Computed values

CaYRh2 (space group P4/mmm) | DFT (PBEsol) | arithmetic mean of the Voigt and Reuss shear moduli: 37.36 GPa | Young's modulus (Voigt–Reuss–Hill average): 98.71 GPa | elastic constant C11: 146.1 GPa | elastic constant C12: 72.26 GPa | elastic constant C13: 65.02 GPa | elastic constant C33: 133.0 GPa
SnAlLa2 (space group Amm2) | MACE-MPA-0 (machine-learned potential) | arithmetic mean of the Voigt and Reuss shear moduli: 26.46 GPa | Young's modulus (Voigt–Reuss–Hill average): 67.15 GPa | Hill-averaged Poisson ratio: 0.269 | longitudinal sound velocity vl (polycrystalline): 3.822 km s⁻¹ | polycrystalline shear wave velocity: 2.149 km s⁻¹ | ΘD (elastic): 227.4 K
AlLaSe2 (space group Pmn2_1) | PET-OMat-S (machine-learned potential) | arithmetic mean of the Voigt and Reuss shear moduli: 33.86 GPa | Young's modulus (Voigt–Reuss–Hill average): 83.66 GPa | Hill-averaged Poisson ratio: 0.235 | longitudinal sound velocity vl (polycrystalline): 4.232 km s⁻¹ | polycrystalline shear wave velocity: 2.489 km s⁻¹ | ΘD (elastic): 282.4 K
Ga2CuAsSeS (space group C222_1) | PET-MAD-S 1.6 (machine-learned potential) | arithmetic mean of the Voigt and Reuss shear moduli: 34.12 GPa | Young's modulus (Voigt–Reuss–Hill average): 87.49 GPa | highest zone-center phonon frequency of the computed cell: 316.0 cm⁻¹ | energy of mixing ΔE_mix (reference states: CuGa2AsSe2 and CuGa2AsS2, both in space group I-4m2): -0.587 meV per atom | Hill-averaged Poisson ratio: 0.282 | longitudinal sound velocity vl (polycrystalline): 4.697 km s⁻¹
Pb2CdSnTe4 (space group P2/m) | DFT (PBEsol) | arithmetic mean of the Voigt and Reuss shear moduli: 21.91 GPa | Young's modulus (Voigt–Reuss–Hill average): 56.99 GPa | Hill-averaged Poisson ratio: 0.300 | longitudinal sound velocity vl (polycrystalline): 3.155 km s⁻¹ | polycrystalline shear wave velocity: 1.686 km s⁻¹ | ΘD (elastic): 178.2 K
Pd2SrBaAs2 (space group P-3m1) | MACE-MPA-0 (machine-learned potential) | arithmetic mean of the Voigt and Reuss shear moduli: 27.44 GPa | Young's modulus (Voigt–Reuss–Hill average): 71.74 GPa | elastic constant C11: 120.5 GPa | elastic constant C12: 67.19 GPa | elastic constant C13: 33.69 GPa | elastic constant C33: 77.19 GPa
Ru2SrGeAs (space group I4mm) | PET-OMat-S (machine-learned potential) | arithmetic mean of the Voigt and Reuss shear moduli: 54.76 GPa | Young's modulus (Voigt–Reuss–Hill average): 132.3 GPa | elastic constant C11: 184.8 GPa | elastic constant C12: 55.59 GPa | elastic constant C13: 37.91 GPa | elastic constant C33: 92.47 GPa
MgAu2S4 (space group I41/a) | DFT (PBEsol) | arithmetic mean of the Voigt and Reuss shear moduli: 30.11 GPa | Young's modulus (Voigt–Reuss–Hill average): 79.21 GPa | elastic constant C11: 107.8 GPa | elastic constant C12: 44.06 GPa | elastic constant C13: 51.51 GPa
AlTlSSe (space group Pm) | PET-MAD-S 1.6+D3(BJ) (machine-learned potential) | arithmetic mean of the Voigt and Reuss shear moduli: 14.97 GPa | Young's modulus (Voigt–Reuss–Hill average): 38.87 GPa | Hill-averaged Poisson ratio: 0.298
GaRaO6I (space group P312) | PET-MAD-S 1.6 (machine-learned potential) | arithmetic mean of the Voigt and Reuss shear moduli: 45.64 GPa | Young's modulus (Voigt–Reuss–Hill average): 117.3 GPa | elastic constant C11: 189.2 GPa | elastic constant C12: 84.93 GPa | elastic constant C13: 51.69 GPa | elastic constant C33: 108.4 GPa
BaNiZnBr6 (space group P312) | WC | arithmetic mean of the Voigt and Reuss shear moduli: 11.03 GPa | Young's modulus (Voigt–Reuss–Hill average): 29.68 GPa | elastic constant C11: 55.73 GPa | elastic constant C12: 29.07 GPa | elastic constant C13: 23.71 GPa | elastic constant C33: 34.88 GPa
Ta2HfN (space group P4/nmm) | PET-OMat-S (machine-learned potential) | arithmetic mean of the Voigt and Reuss shear moduli: 82.96 GPa | Young's modulus (Voigt–Reuss–Hill average): 219.2 GPa | elastic constant C11: 286.3 GPa | elastic constant C12: 148.1 GPa | elastic constant C13: 164.0 GPa | elastic constant C33: 322.2 GPa
Sn2Cd2AsP2Sb (space group C2) | PET-OMAD-S (machine-learned potential) | arithmetic mean of the Voigt and Reuss shear moduli: 23.04 GPa | Young's modulus (Voigt–Reuss–Hill average): 60.43 GPa | highest zone-center phonon frequency of the computed cell: 310.2 cm⁻¹ | energy of mixing ΔE_mix (reference states: Cd2Sn2As3Sb and Cd2Sn2P3Sb, both in space group C2): 4.801 meV per atom | Hill-averaged Poisson ratio: 0.312 | longitudinal sound velocity vl (polycrystalline): 3.956 km s⁻¹
TiSi2C3 (space group P3m1) | PET-OMAD-S (machine-learned potential) | arithmetic mean of the Voigt and Reuss shear moduli: 86.15 GPa | Young's modulus (Voigt–Reuss–Hill average): 224.4 GPa | elastic constant C11: 363.5 GPa | elastic constant C12: 106.3 GPa | elastic constant C13: 90.14 GPa | elastic constant C33: 404.1 GPa
ZnPbSn2SeTe3 (space group Amm2) | DFT (PBEsol) | arithmetic mean of the Voigt and Reuss shear moduli: 18.59 GPa | Young's modulus (Voigt–Reuss–Hill average): 47.06 GPa | highest zone-center phonon frequency of the computed cell: 153.4 cm⁻¹ | energy of mixing ΔE_mix (reference states: Pb3ZnSeTe3 and Sn3ZnSeTe3, both in space group Amm2): -3.430 meV per atom | Hill-averaged Poisson ratio: 0.266 | longitudinal sound velocity vl (polycrystalline): 2.922 km s⁻¹
LiBeBi (space group P63mc) | PET-OMAD-S+D3(BJ) (machine-learned potential) | arithmetic mean of the Voigt and Reuss shear moduli: 44.59 GPa | Young's modulus (Voigt–Reuss–Hill average): 106.0 GPa | elastic constant C11: 122.2 GPa | elastic constant C12: 36.39 GPa | elastic constant C13: 18.28 GPa | elastic constant C33: 121.9 GPa
Mo2Ta (space group Fd-3m) | PET-MAD-S 1.6 (machine-learned potential) | arithmetic mean of the Voigt and Reuss shear moduli: 101.5 GPa | Young's modulus (Voigt–Reuss–Hill average): 263.8 GPa | elastic constant C11: 339.6 GPa | elastic constant C12: 159.2 GPa | elastic constant C44: 109.8 GPa | Hill-averaged Poisson ratio: 0.299
Ca2OPo (space group P4/nmm) | GAM | arithmetic mean of the Voigt and Reuss shear moduli: 22.90 GPa | Young's modulus (Voigt–Reuss–Hill average): 58.22 GPa | elastic constant C11: 76.83 GPa | elastic constant C12: 55.87 GPa | elastic constant C13: 15.36 GPa
MgAl2GeN4 (space group I-42m) | DFT (PBEsol) | arithmetic mean of the Voigt and Reuss shear moduli: 99.38 GPa | Young's modulus (Voigt–Reuss–Hill average): 251.8 GPa | elastic constant C11: 263.0 GPa | elastic constant C12: 129.6 GPa | elastic constant C13: 150.0 GPa
TaLuSe4 (space group C2/c) | PET-OMat-S (machine-learned potential) | arithmetic mean of the Voigt and Reuss shear moduli: 25.66 GPa | Young's modulus (Voigt–Reuss–Hill average): 67.23 GPa | highest zone-center phonon frequency of the computed cell: 255.6 cm⁻¹ | Hill-averaged Poisson ratio: 0.310 | longitudinal sound velocity vl (polycrystalline): 3.506 km s⁻¹ | polycrystalline shear wave velocity: 1.839 km s⁻¹
bismuth orthoniobate (BiNbO4) (space group C2/c) | PET-MAD-S 1.6 (machine-learned potential) | arithmetic mean of the Voigt and Reuss shear moduli: 48.01 GPa | Young's modulus (Voigt–Reuss–Hill average): 126.8 GPa | Hill-averaged Poisson ratio: 0.320 | longitudinal sound velocity vl (polycrystalline): 4.859 km s⁻¹ | polycrystalline shear wave velocity: 2.498 km s⁻¹ | ΘD (elastic): 352.8 K
Mg2PbSrO2S2 (space group P3m1) | rVV10 | arithmetic mean of the Voigt and Reuss shear moduli: 27.68 GPa | Young's modulus (Voigt–Reuss–Hill average): 72.62 GPa | elastic constant C11: 101.2 GPa | elastic constant C12: 47.14 GPa | elastic constant C13: 47.35 GPa
PdPtRuTa (space group Pmmm) | PET-MAD-S 1.6 (machine-learned potential) | arithmetic mean of the Voigt and Reuss shear moduli: 128.4 GPa | Young's modulus (Voigt–Reuss–Hill average): 324.2 GPa | Hill-averaged Poisson ratio: 0.262 | longitudinal sound velocity vl (polycrystalline): 4.980 km s⁻¹ | polycrystalline shear wave velocity: 2.828 km s⁻¹ | ΘD (elastic): 378.9 K
Sn7InNi4 (space group P-43m) | MACE-MPA-0 (machine-learned potential) | arithmetic mean of the Voigt and Reuss shear moduli: 29.38 GPa | Young's modulus (Voigt–Reuss–Hill average): 77.87 GPa | highest zone-center phonon frequency of the computed cell: 180.6 cm⁻¹ | energy of mixing ΔE_mix (reference states: NiSn2 and NiIn2, both in space group Fm-3m): -14.78 meV per atom | Hill-averaged Poisson ratio: 0.325 | longitudinal sound velocity vl (polycrystalline): 3.792 km s⁻¹
Sr2YFeO6 (space group Fm-3m) | DFT (PBEsol) (remark: not the ground state) | arithmetic mean of the Voigt and Reuss shear moduli: 62.27 GPa | Young's modulus (Voigt–Reuss–Hill average): 164.6 GPa | elastic constant C11: 288.8 GPa | elastic constant C12: 85.97 GPa | elastic constant C44: 44.44 GPa | largest single-site spin moment (m_max): 2.266 μ_B
Ru4NbHfTi2 (space group P4/mmm) | MACE-MPA-0 (machine-learned potential) | arithmetic mean of the Voigt and Reuss shear moduli: 68.62 GPa | Young's modulus (Voigt–Reuss–Hill average): 184.5 GPa | elastic constant C11: 288.3 GPa | elastic constant C12: 160.2 GPa | elastic constant C13: 145.0 GPa | elastic constant C33: 299.4 GPa
CaSrLi2Sb2 (space group P-3m1) | PET-MAD-S 1.6 (machine-learned potential) | arithmetic mean of the Voigt and Reuss shear moduli: 28.43 GPa | Young's modulus (Voigt–Reuss–Hill average): 67.49 GPa | elastic constant C11: 85.49 GPa | elastic constant C12: 17.93 GPa | elastic constant C13: 19.39 GPa | elastic constant C33: 48.93 GPa
HfZr2TiN4 (space group Pmm2) | SevenNet-l3i5 (machine-learned potential) | arithmetic mean of the Voigt and Reuss shear moduli: 133.5 GPa | Young's modulus (Voigt–Reuss–Hill average): 343.3 GPa | Hill-averaged Poisson ratio: 0.286 | longitudinal sound velocity vl (polycrystalline): 7.282 km s⁻¹ | polycrystalline shear wave velocity: 3.986 km s⁻¹ | ΘD (elastic): 586.5 K
TaLuP2 (space group P6_3/mmc) | SevenNet-0 (machine-learned potential) | arithmetic mean of the Voigt and Reuss shear moduli: 21.62 GPa | Young's modulus (Voigt–Reuss–Hill average): 61.20 GPa | elastic constant C11: 142.4 GPa | elastic constant C12: 122.5 GPa | elastic constant C13: 112.9 GPa | elastic constant C33: 122.8 GPa
CuPd2Pt (space group P4/mmm) | PET-MAD-S 1.6 (machine-learned potential) | arithmetic mean of the Voigt and Reuss shear moduli: 61.60 GPa | Young's modulus (Voigt–Reuss–Hill average): 166.7 GPa | elastic constant C11: 240.0 GPa | elastic constant C12: 159.4 GPa | elastic constant C13: 165.6 GPa | elastic constant C33: 240.8 GPa
Ta2Pd (space group Fmmm) | PET-OMat-S (machine-learned potential) | arithmetic mean of the Voigt and Reuss shear moduli: 60.26 GPa | Young's modulus (Voigt–Reuss–Hill average): 163.3 GPa | Hill-averaged Poisson ratio: 0.355 | longitudinal sound velocity vl (polycrystalline): 4.202 km s⁻¹ | polycrystalline shear wave velocity: 1.993 km s⁻¹ | ΘD (elastic): 259.2 K
AgRu2Ta (space group I-4m2) | MACE-MPA-0 (machine-learned potential) | arithmetic mean of the Voigt and Reuss shear moduli: 65.60 GPa | Young's modulus (Voigt–Reuss–Hill average): 178.6 GPa | elastic constant C11: 261.5 GPa | elastic constant C12: 217.3 GPa | elastic constant C13: 173.6 GPa | elastic constant C33: 282.6 GPa